Simulation summary

- α-cristobalite SiO2(101) with 4.9 single silanols per nm², band of the Hf-O stretch of OH bonded to Hf (mixed with the motion of the slab's own bonds; the higher in wavenumber of 2 such; one mode per cell) at the reacting site after the step Hf-O-H* + SiH(NMe2)3 → Hf-O-SiH(NMe2)2* + HNMe2 (earlier: HfCl4 binds at O-H and loses Cl as HCl, then H2O replaces the grafted group's Cl with OH, releasing HCl (three times)), 1.6 nm² cell: DFT-PBEsol (remark: such values missed their lab check in r2SCAN+rVV10; the product may have lower forms; less sure, as it couples to atoms that were held) harmonic wavenumber 662 cm-1